r²SCAN+rVV10 run on Na₃BiSe₃ in R3c finished: modulus of rigidity (G) = 15 GPa, Young's modulus = 38 GPa
r2SCAN run on Mg₃Zr₄N₇ in R3 finished: modulus of rigidity (G) = 151 GPa, Young's modulus = 365 GPa